{"formula": "V_O + H near the interface of amorphous Al2O3 on beta-Ga2O3(-201)", "case": "1.4 Å from interface 1 on the amorphous Al2O3 side", "xc": "r2SCAN meta-GGA", "remark": "one site in one model; shallow levels aren't counted; the passivant doesn't stay bonded at the defect; its depth differs with its charge", "stable charge with the Fermi level at the VBM of β-Ga2O3 [e]": 3, "stable charge with the Fermi level at the CBM of β-Ga2O3 [e]": 1}